First-principles data

We ran r2SCAN meta-GGA on wurtzite MnN and found that its shear modulus is 44 GPa and its Young's modulus is 121 GPa.